Crystal  Symmetry  System  lab value  Theory  Remark  Result
Sr₄Te₃  R3̄m, No. 166  neutral Te self-interstitial, 28-atom simulation cell  -  DFT (PBEsol)  doubtful: the moment doesn't fit the electron count, so bands are partly filled on this k-mesh  cell spin magnetic moment 0.653 μB; maximum spin magnetic moment on a single atom 0.020 μB
L12 MnNi₃  -  Li atom occupying a Ni lattice site, substituted fraction x = 1/24  -  r2SCAN+rVV10  -  electronic density of states near the Fermi level (within about 0.4 eV) 0.677 states/eV per atom; electron spin polarization in an energy window around EF -27.03 %; cell spin magnetic moment 43.39 μB; maximum spin magnetic moment on a single atom 3.632 μB
indium sulfide  Cmc2₁, No. 36  2D sheet, 2L  bulk In2S3 (β, I41/amd): band gap 2.0 eV  r2SCAN+D3(BJ)  -  calculated bandgap 2.04 eV
TlCr5S8  C2/m  neutral S vacancy (site 2 of 4), 28-atom cell, from the pure elements  -  r2SCAN meta-GGA  not the ground state  energy of formation 3.63 eV
Ti₅Mo₃  P4/mmm, No. 123  -  -  EAM (force field)  -  modulus of rigidity (Hill average) 68.53 GPa; Young's modulus E in the Hill approximation 178.9 GPa; elastic tensor component C11 227.6 GPa; elastic tensor component C12 124.0 GPa; elastic tensor component C13 125.7 GPa; elastic tensor component C33 182.0 GPa
SrCu₂O₃  Cmmm, No. 65  F atom occupying an O lattice site (3-fold site), substituted fraction x = 1/18  -  DFT (PBEsol)  -  electronic density of states near the Fermi level (within about 0.4 eV) 0.315 states/eV per atom
Y₄RuCu₂Zn  R3̄m, No. 166  (112̄0) surface, 7.3 Å thin film  -  r2SCAN+D3(BJ)  -  workfunction 3.36 eV
ZrBrCl  -  neutral antisite Br on the Cl sublattice in a sheet, 36-atom simulation cell  -  DFT (PBEsol)  doubtful  electron affinity χ 3.04 eV
molybdenum diphosphide  Cmc2₁, No. 36  (100) surface, 9.4 Å thin film  -  HSE06 hybrid DFT  -  electronic density of states near the Fermi level (within about 0.2 eV) 0.372 states/eV per atom
Sr4SnO6  R-3c  Ge substituting for Sn, 1 in 4  -  DFT-LDA  -  calculated maximum bandgap in the neighbourhood of the Fermi energy 2.838 eV; calculated energy gap between occupied and unoccupied states 2.838 eV
NbMo  Fd3̄m, No. 227  -  -  optPBE-vdW  -  electronic density of states near the Fermi level (within about 0.2 eV) 0.652 states/eV per atom; Fermi velocity averaged over the Fermi surface 7.709 10⁵ m/s
ZrNb2MoN4  P3m1  -  -  r2SCAN meta-GGA  -  cell length a 2.991 Å; cell length c 11.15 Å; calculated density 8.248 g/cm³; mean nearest-neighbor separation 2.191 Å; shortest interatomic distance d_min 2.134 Å